Computed values

When the gas-phase dissociative electron attachment e⁻ + MoO2Cl(OEt) → MoO2Cl⁻ + OEt is calculated with CCSD(T)//ωB97X-D3(BJ) (remark: not checked against measurements; some of this molecule's thresholds have a large triples correction; a ground state's spin is unsure; a structure keeps a stray imaginary mode), the thermochemical threshold energy at 0 K is 1.88 eV. When the gas-phase ion-pair formation e⁻ + AlH2(iBu) → AlH(iBu)⁺ + H⁻ + e⁻ is calculated with CCSD(T)//ωB97X-D3(BJ) (remark: not checked against measurements), the thermochemical threshold energy at 0 K is 9.05 eV. We ran CCSD(T)//ωB97X-D3(BJ) on the gas-phase dissociative ionization e⁻ + TiCl2(OEt) → TiCl(OEt) + Cl⁺ + 2 e⁻ (remark: not checked against measurements) and found that its thermochemical threshold energy at 0 K is 17.72 eV. When the gas-phase ion-pair formation e⁻ + n-C5H12 → nBu⁺ (rearranged) + CH3⁻ + e⁻ (parent molecule: pentane) is calculated with ωB97M-V//ωB97X-D3(BJ) (remark: not checked against measurements), the thermochemical threshold energy at 0 K is 10.68 eV. We ran PBE0-D3(BJ)//ωB97X-D3(BJ) on the gas-phase electron-impact dissociative ionization SiCl(NH3) + e⁻ → Cl⁺ + Si(NH3) + 2e⁻ (remark: not checked against measurements) and found that its thermochemical threshold energy at 0 K is 17.27 eV. When dissociative electron ionisation of an isolated AlCl2(SH) molecule into AlCl(SH)⁺, atomic chlorine and 2 outgoing electrons is calculated with ωB97M-V//ωB97X-D3(BJ) (remark: not checked against measurements), the thermochemical threshold energy at 0 K is 12.41 eV. When dissociative electron capture by gaseous AlH(OH2) to give Al(OH2) + H⁻ is calculated with PBE0-D3(BJ)//ωB97X-D3(BJ) (remark: not checked against measurements; a structure keeps a stray imaginary mode), the thermochemical threshold energy at 0 K is 2.33 eV. We ran PBE0-D3(BJ)//ωB97X-D3(BJ) on the gas-phase dissociative ionization e⁻ + MoCpF2 → MoCpF + F⁺ + 2 e⁻ (remark: not checked against measurements; a ground state's spin is unsure) and found that its thermochemical threshold energy at 0 K is 22.17 eV. When the gas-phase ion-pair formation e⁻ + ZnMe(dmp) → ZnMe⁻ + dmp⁺ (rearranged) + e⁻ (dmp: 3-dimethylaminopropyl) is calculated with B2GP-PLYP-D3(BJ)//ωB97X-D3(BJ) (remark: not checked against measurements), the thermochemical threshold energy at 0 K is 7.45 eV. When the gas-phase dissociative electron attachment e⁻ + W(O)Me → WMe⁻ + O is calculated with CCSD(T)//ωB97X-D3(BJ) (remark: not checked against measurements), the thermochemical threshold energy at 0 K is 6.40 eV. We ran ωB97M-V//ωB97X-D3(BJ) on the gas-phase dissociative electron attachment e⁻ + Nb(OEt)5 → Nb(OEt)4⁻ + OEt (remark: not checked against measurements; a structure keeps a stray imaginary mode) and found that its thermochemical threshold energy at 0 K is 3.12 eV. We ran r2SCAN-D4//ωB97X-D3(BJ) on the gas-phase dissociative electron attachment e⁻ + tBu → CMe2 + CH3⁻ (parent molecule: tert-butyl radical) (remark: not checked against measurements; a ground state's spin is unsure) and found that its thermochemical threshold energy at 0 K is 4.24 eV. We ran ωB97M-V//ωB97X-D3(BJ) on the gas-phase electron-impact dissociative ionization BCl(OH) + e⁻ → Cl⁺ + B(OH) + 2e⁻ (remark: not checked against measurements) and found that its thermochemical threshold energy at 0 K is 16.00 eV. We ran r2SCAN-D4//ωB97X-D3(BJ) on the gas-phase dissociative electron attachment e⁻ + Ta(NtBu)(OH) → Ta(OH)⁻ + NtBu (remark: not checked against measurements) and found that its thermochemical threshold energy at 0 K is 5.53 eV. When the gas-phase EI fragmentation Al(SH) + e⁻ → [SH]⁺ + Al + 2e⁻ is calculated with CCSD(T)//ωB97X-D3(BJ) (remark: not checked against measurements), the thermochemical threshold energy at 0 K is 14.23 eV. When the gas-phase dissociative electron attachment e⁻ + TiPhCl3 → TiPhCl2 + Cl⁻ is calculated with B2GP-PLYP-D3(BJ)//ωB97X-D3(BJ) (remark: not checked against measurements), the thermochemical threshold energy at 0 K is 0.82 eV.